DFT results

[B3LYP] TlY4In3(AsO4)8 (No. 121): theoretical electronic band gap Eg with SOC included = 4.02 eV, volumetric mass density = 5.33 g cm⁻³, energy relative to competing phases = 47 meV/atom
[r2SCANh] Mg16InGa7P8N32 (Cm): theoretical electronic band gap Eg with SOC included = 3.83 eV, volumetric mass density = 3.98 g cm⁻³, energy relative to competing phases = 35 meV/atom
[HSEsol] SrMg8Hg16Cd7S32 (No. 121): theoretical electronic band gap Eg with SOC included = 1.69 eV, volumetric mass density = 5.63 g cm⁻³, energy relative to competing phases = 33 meV/atom
[HSE06 (with r2SCAN's spin-orbit coupling added)] Ag2BeSnTe4 (No. 82), gap: HSE06, wavelength: 589, thickness: 500: theoretical electronic band gap Eg with SOC included = 0.93 eV, theoretical Eg^dir − Eg (with SOC) = 0.08 eV
[HSEsol] Mg15Cd8ZnTe8Se16 (No. 1): theoretical electronic band gap Eg with SOC included = 2.49 eV, volumetric mass density = 4.41 g cm⁻³, energy relative to competing phases = 60 meV/atom
[HSEsol] Cd16Zn7BeSe16S8 (Pm): theoretical electronic band gap Eg with SOC included = 1.91 eV, volumetric mass density = 5.36 g cm⁻³, energy relative to competing phases = 30 meV/atom
[HSE06] Ba7CaW16O48(TeO3)8 (No. 8): theoretical electronic band gap Eg with SOC included = 4.12 eV
[HSE06] ZnRu15C64O64 (No. 12): theoretical electronic band gap Eg with SOC included = 2.80 eV
[r2SCANh] YSc17Ir6O36 (No. 1): theoretical electronic band gap Eg with SOC included = 3.30 eV, volumetric mass density = 6.08 g cm⁻³, energy relative to competing phases = 56 meV/atom
[HSE06] Al16As15PS48 (No. 8): theoretical electronic band gap Eg with SOC included = 1.83 eV
[HSE06] TiSn7O16 (No. 71): theoretical electronic band gap Eg with SOC included = 3.39 eV
[r2SCANh] CaMg15In8P8N32 (P1): theoretical electronic band gap Eg with SOC included = 3.03 eV, volumetric mass density = 4.38 g cm⁻³, energy relative to competing phases = 24 meV/atom
[HSE06] Cr15Ta16PoO88 (No. 160): theoretical electronic band gap Eg with SOC included = 2.71 eV
[HSE06] Gd3LuTa12O36 (No. 8): theoretical electronic band gap Eg with SOC included = 4.86 eV
[HSE06] Sc23GaAl40O96 (No. 21): theoretical electronic band gap Eg with SOC included = 5.78 eV
[HSE06] Al8As7N (F-43m): theoretical electronic band gap Eg with SOC included = 0.27 eV